DFT results

The (111) surface plane of bcc Fe (thickness t = 6.5 Å) was studied in GGA-PBEsol, where its total magnetic moment per atom equals 2.61 Bohr magnetons per atom.
The (11-20) surface plane of rhombohedral Ba2PCl (#166) (thickness t = 4.6 Å) was studied in GGA-PBEsol, where its IP equals 2.94 eV.